Simulation summary

[r²SCAN+rVV10] wurtzite AlN with Zn on 25% of the cation sites and Si on 25% of the cation sites, stress-free, one quasi-random Al24Zn12Si12N48 cell: open-circuit longitudinal sound velocity along the c axis = 10.06 km/s
[PBEsol ΔSCF on r²SCAN+rVV10 geometries] bare Mo(110), W atom (in Cl3W; bonded to 3 Cl, and to 3 Mo of the surface) of the adsorbed product of the step WCl4* → WCl3* + Cl* (earlier: WCl5 dissociates at its bond to Cl), coverage 0.89 per nm² (remark: its lab check passed, but had no case like this; its calibration, in a metal, may not carry over; the product may have lower forms; less sure for a transition metal in a compound): W 4f7/2 core-level binding energy relative to E_F (calibrated against one experimental peak) = 31.24 eV
[B3LYP-D4/C-PCM] the intermediate in the aqueous cleavage of the Si-N bond of Si(OH)2-NH in the ring Si(OH)2NH(SiH2NH) (a cluster model of silicon nitride) by HF2⁻, 3 further explicit waters, etchant at 1 mol/L, associative path; at this point: adduct: interatomic distance r(Si-N) for the bond to the departing group = 2.247 Å, Si–F distance to the incoming group = 1.669 Å, new bond–leaving group bond angle = 173 deg
[r²SCAN+rVV10] tetragonal P42/nmc Hf₀.₅Zr₀.₅O₂ co-doped with Al on 12.5% of cation sites and F on 6.25% of anion sites, zero stress, one Hf₁₄Zr₁₄Al₄O₆₀F₄ special quasirandom structure (SQS) (remark: the tetragonal cell is distorted, and is tetragonal only on average): ρ = 7.725 g/cc, effective polar optical phonon frequency = 230 cm⁻¹
[B2GP-PLYP-D3(BJ)//ωB97X-D3(BJ)] reaction SiHI₂(g) + e⁻ → SiI₂⁻(g) + H(g) (remark: not checked against measurements): E_th (thermochemical, 0 K) = 0.34 eV
[HSE06] hydrogen interstitial close to the amorphous Al₂O₃/amorphous InGaZn₄O₇ interface, 1.5 Å from interface 2 in a-Al₂O₃, bonded to 1 O for q = +1 and to 2 Al for q = -1, E_F at the VBM of a-InGaZn₄O₇, relative to H₂ molecules (remark: one site in one model; not checked against measurements): ΔE_f, charge state 0 = 2.33 eV, ΔE_f, charge state -1 = 3.84 eV
[PBE0-D3(BJ)//ωB97X-D3(BJ)] gas-phase dissociative ionization e⁻ + NiCl2(OMe2) → NiCl2 + Me2O⁺ + 2 e⁻ (remark: not checked against measurements): E_th (thermochemical, 0 K) = 10.43 eV
[B3LYP-D4/C-PCM with no outer waters] aqueous [Ca(C2H3O2)(H2O)6]⁺, dodecahedral, singlet, ligand bound by 2 carboxyl O; ligand, in any protonation state: acetate: minimum Ca–O_carboxyl bond distance = 2.441 Å, longest bonded Ca–O(carboxy) distance = 2.500 Å, minimum Ca–O(H2O) bond distance = 2.431 Å, longest Ca–OH2 bond length = 2.505 Å